PdAgZnGa (space group F-43m) by r²SCAN → interband part of Im ε(ω) at a photon energy of 0.5 eV 20, interband part of Im ε(ω) at a photon energy of 0.75 eV 5.6, interband part of Im ε(ω) at a photon energy of 1 eV 2.8, interband part of Im ε(ω) at a photon energy of 1.25 eV 1.9, interband part of Im ε(ω) at a photon energy of 1.5 eV 1.9, interband part of Im ε(ω) at a photon energy of 2 eV 3.2
Zr2MoPd (space group P4/mmm) by r²SCAN → interband part of Im ε(ω) at a photon energy of 3 eV 17, interband part of Im ε(ω) at a photon energy of 5 eV 10
TaMoSb (space group P4/nmm) by r2SCAN+rVV10 → interband part of Im ε(ω) at a photon energy of 3 eV 18, interband part of Im ε(ω) at a photon energy of 5 eV 15
HfZr2Se4 (space group C2/m) by r²SCAN → interband part of Im ε(ω) at a photon energy of 3 eV 6.7, interband part of Im ε(ω) at a photon energy of 5 eV 7.5